## yttrium- and vanadium-codoped HfO2, space group Pbcn (No. 60), cation-site fractions 9.38% Y and 9.38% V, stress-free, Hf26Y3V3O64 SQS supercell, one configuration
PBEsol results
remark: not checked against measurements
shortest pseudocubic lattice parameter: 4.915 Å
intermediate pseudocubic lattice parameter: 5.170 Å
length of the longest pseudocubic cell edge: 5.666 Å

## Ga:ZrO2 in the antipolar Pbca phase, 6.25 cation% Ga, with compensating V_O on 1.56% of O sites, in-plane cell vectors of the polar phase's (001) plane scaled by +1% biaxial strain, own orientation of lowest energy, one special quasi-random Zr30Ga2O63 cell
r²SCAN results
remark: not checked against measurements
shortest pseudocubic lattice parameter: 4.995 Å
intermediate pseudocubic lattice parameter: 5.112 Å
length of the longest pseudocubic cell edge: 5.333 Å

## tetragonal Hf0.5Zr0.5O2:Sc,V (P42/nmc, 9.38% Sc and 9.38% V relative to all cations), stress-free, Hf13Zr13Sc3V3O64 SQS supercell, one configuration
r²SCAN results
remark: not checked against measurements
shortest pseudocubic lattice parameter: 5.041 Å
intermediate pseudocubic lattice parameter: 5.090 Å
length of the longest pseudocubic cell edge: 5.221 Å

## polar Pca2₁ phase of ZrO2 with 6.25 cat.% La and compensating vacancies on 1.56% of O sites, in-plane cell vectors of the polar phase's (111) plane scaled by 0% biaxial strain, own orientation of lowest energy, one special quasi-random Zr30La2O63 cell
r²SCAN results
remark: not checked against measurements
shortest pseudocubic lattice parameter: 5.100 Å
intermediate pseudocubic lattice parameter: 5.149 Å
length of the longest pseudocubic cell edge: 5.313 Å

## scandium- and vanadium-codoped HfO2, space group Pbcn (No. 60), cation-site fractions 9.38% Sc and 9.38% V, stress-free, Hf26Sc3V3O64 SQS supercell, one configuration
r²SCAN+rVV10 results
remark: not checked against measurements
shortest pseudocubic lattice parameter: 4.859 Å
intermediate pseudocubic lattice parameter: 5.157 Å
length of the longest pseudocubic cell edge: 5.685 Å

## antipolar orthorhombic Pbca ZrO2 with cation fractions of 6.25% yttrium and 6.25% niobium, in-plane cell vectors of the polar phase's (001) plane scaled by +2% biaxial strain, own orientation of lowest energy, one special quasi-random Zr28Y2Nb2O64 cell
PBEsol results
remark: not checked against measurements
shortest pseudocubic lattice parameter: 4.946 Å
intermediate pseudocubic lattice parameter: 5.160 Å
length of the longest pseudocubic cell edge: 5.367 Å

## antipolar orthorhombic Pbca Hf0.5Zr0.5O2 with 3.12% uncompensated O vacancies on the O sites, in-plane cell vectors of the polar phase's (111) plane scaled by 0% biaxial strain, own orientation of lowest energy, one special quasi-random Hf16Zr16O62 cell
r²SCAN results
remark: not checked against measurements
shortest pseudocubic lattice parameter: 5.042 Å
intermediate pseudocubic lattice parameter: 5.060 Å
length of the longest pseudocubic cell edge: 5.252 Å

## polar orthorhombic (Pca21) ZrO2 with N on 3.12% of the anion sites and compensating vacancies on 1.56% of the O sites, clamped to the polar phase's (111) plane at 0% biaxial strain, in its own lowest orientation, Zr32O61N2 cell
PBEsol results
remark: not checked against measurements
shortest pseudocubic lattice parameter: 5.062 Å
intermediate pseudocubic lattice parameter: 5.084 Å
length of the longest pseudocubic cell edge: 5.251 Å

## P42/nmc tetragonal Hf0.75Zr0.25O2, Al on 6.25% of cation sites, compensating O vacancies on 1.56% of O sites, stress-free, Hf23Zr7Al2O63 SQS supercell, one configuration
r²SCAN+rVV10 results
remark: not checked against measurements; the tetragonal cell is distorted, and is tetragonal only on average
shortest pseudocubic lattice parameter: 5.051 Å
intermediate pseudocubic lattice parameter: 5.055 Å
length of the longest pseudocubic cell edge: 5.170 Å

## vacancy-compensated Mg-doped Hf0.75Zr0.25O2 (monoclinic, P21/c) with 3.12% Mg on cation sites and 1.56% vacancies on O sites, stress-free, Hf23Zr8MgO63 SQS supercell, one configuration
LDA results
remark: not checked against measurements
shortest pseudocubic lattice parameter: 5.065 Å
intermediate pseudocubic lattice parameter: 5.137 Å
length of the longest pseudocubic cell edge: 5.228 Å

## non-polar Pbcn phase of Hf0.5Zr0.5O2 with 6.25% of the cations replaced by Sn, in-plane cell vectors of the polar phase's (111) plane scaled by +2% biaxial strain, own orientation of lowest energy, one special quasi-random Hf15Zr15Sn2O64 cell
r²SCAN results
remark: not checked against measurements
shortest pseudocubic lattice parameter: 5.026 Å
intermediate pseudocubic lattice parameter: 5.206 Å
length of the longest pseudocubic cell edge: 5.570 Å

## m-phase HfO2 (P21/c), Mg dopant at 3.12% of cation sites, O vacancies at 1.56% (charge-compensating) and 3.12% (uncompensated) of O sites, stress-free, Hf31MgO61 SQS supercell, one configuration
PBEsol results
remark: not checked against measurements
shortest pseudocubic lattice parameter: 5.093 Å
intermediate pseudocubic lattice parameter: 5.166 Å
length of the longest pseudocubic cell edge: 5.251 Å

## HfO2 (polar orthorhombic, No. 29) doped with Al and Nb on 6.25% and 6.25% of the cation sites respectively, in-plane cell vectors of the polar phase's (001) plane scaled by 0% biaxial strain, own orientation of lowest energy, one special quasi-random Hf28Al2Nb2O64 cell
PBEsol results
remark: not checked against measurements
shortest pseudocubic lattice parameter: 4.980 Å
intermediate pseudocubic lattice parameter: 5.020 Å
length of the longest pseudocubic cell edge: 5.230 Å

## non-polar orthorhombic (Pbcn) Hf0.5Zr0.5O2 with Ta on 12.5% of the cation sites and N on 6.25% of the anion sites, stress-free, one quasi-random Hf14Zr14Ta4O60N4 cell
r²SCAN results
remark: not checked against measurements
shortest pseudocubic lattice parameter: 4.930 Å
intermediate pseudocubic lattice parameter: 5.204 Å
length of the longest pseudocubic cell edge: 5.721 Å

## Lu:Hf0.5Zr0.5O2 in the antipolar Pbca phase, 6.25 cation% Lu, with compensating V_O on 1.56% of O sites, in-plane cell vectors of the polar phase's (001) plane scaled by 0% biaxial strain, own orientation of lowest energy, one special quasi-random Hf15Zr15Lu2O63 cell
r²SCAN results
remark: not checked against measurements
shortest pseudocubic lattice parameter: 5.062 Å
intermediate pseudocubic lattice parameter: 5.090 Å
length of the longest pseudocubic cell edge: 5.272 Å

## polar Pca2₁ phase of ZrO2 with 6.25 cat.% Nd and compensating vacancies on 1.56% of O sites, in-plane cell vectors of the polar phase's (001) plane scaled by -2% biaxial strain, own orientation of lowest energy, one special quasi-random Zr30Nd2O63 cell
r²SCAN results
remark: not checked against measurements
shortest pseudocubic lattice parameter: 4.994 Å
intermediate pseudocubic lattice parameter: 5.205 Å
length of the longest pseudocubic cell edge: 5.332 Å

## P42/nmc tetragonal ZrO2, Eu on 6.25% of cation sites, compensating O vacancies on 1.56% of O sites, stress-free, Zr30Eu2O63 SQS supercell, one configuration
LDA results
remark: not checked against measurements
shortest pseudocubic lattice parameter: 5.051 Å
intermediate pseudocubic lattice parameter: 5.064 Å
length of the longest pseudocubic cell edge: 5.100 Å

## non-polar orthorhombic (Pbcn) HfO2 with La on 12.5% of the cation sites and compensating vacancies on 3.12% of the O sites, with the dopants filling adjacent cation planes in turn, normal to the polar phase's b axis, no external stress, supercell composition Hf28La4O62
r²SCAN+rVV10 results
remark: not checked against measurements
shortest pseudocubic lattice parameter: 5.073 Å
intermediate pseudocubic lattice parameter: 5.178 Å
length of the longest pseudocubic cell edge: 5.561 Å

## antipolar o-Hf0.5Zr0.5O2 (Pbca) with Ce substituted at 6.25% of the cation sites, in-plane cell vectors of the polar phase's (001) plane scaled by +3% biaxial strain, own orientation of lowest energy, one special quasi-random Hf15Zr15Ce2O64 cell
PBEsol results
remark: not checked against measurements
shortest pseudocubic lattice parameter: 4.910 Å
intermediate pseudocubic lattice parameter: 5.213 Å
length of the longest pseudocubic cell edge: 5.418 Å

## antipolar o-Hf0.5Zr0.5O2 (Pbca) with Ce substituted at 12.5% of the cation sites, in-plane cell vectors of the polar phase's (111) plane scaled by -2% biaxial strain, own orientation of lowest energy, one special quasi-random Hf14Zr14Ce4O64 cell
LDA results
remark: not checked against measurements
shortest pseudocubic lattice parameter: 5.004 Å
intermediate pseudocubic lattice parameter: 5.048 Å
length of the longest pseudocubic cell edge: 5.182 Å

## monoclinic P21/c Hf0.5Zr0.5O2 co-doped with Ga (6.25%) and P (6.25%) on the cation sublattice, stress-free, Hf14Zr14Ga2P2O64 SQS supercell, one configuration
r²SCAN+rVV10 results
remark: not checked against measurements
shortest pseudocubic lattice parameter: 5.089 Å
intermediate pseudocubic lattice parameter: 5.143 Å
length of the longest pseudocubic cell edge: 5.347 Å

## charge-compensated Sc-doped HfO2, space group Pbcn (No. 60), 6.25% cation-site doping, 1.56% of O sites vacant, in-plane cell vectors of the polar phase's (001) plane scaled by -1% biaxial strain, own orientation of lowest energy, one special quasi-random Hf30Sc2O63 cell
r²SCAN+rVV10 results
remark: not checked against measurements
shortest pseudocubic lattice parameter: 4.969 Å
intermediate pseudocubic lattice parameter: 5.172 Å
length of the longest pseudocubic cell edge: 5.630 Å

## antipolar orthorhombic (Pbca) ZrO2 with Sc on 6.25% of the cation sites and V on 6.25% of the cation sites, stress-free, one quasi-random Zr28Sc2V2O64 cell
LDA results
remark: not checked against measurements
shortest pseudocubic lattice parameter: 4.954 Å
intermediate pseudocubic lattice parameter: 5.007 Å
length of the longest pseudocubic cell edge: 5.180 Å

## ferroelectric orthorhombic (Pca2_1) HfO2 with 3.12% uncompensated oxygen vacancies (per O site), epitaxially constrained to the polar phase's +2% biaxially strained (001) plane, in its own most stable orientation, Hf32O62 cell
LDA results
remark: not checked against measurements
shortest pseudocubic lattice parameter: 4.901 Å
intermediate pseudocubic lattice parameter: 5.073 Å
length of the longest pseudocubic cell edge: 5.286 Å